First-principles data

According to r²SCAN+rVV10, Cmcm La3TaO7(001) on Fd-3m La2Zr2O7(110) has an interface dipole of -0.42 eV.
According to r2SCAN, the 197Au Mössbauer spectrum of Ba2RhAuGa in P4/nmm has a quadrupole splitting (Au) of -0.24 mm/s, a field gradient Vzz (Au) of -2.24 ×10²¹ V/m² and a field gradient's asymmetry (Au) of 0.00.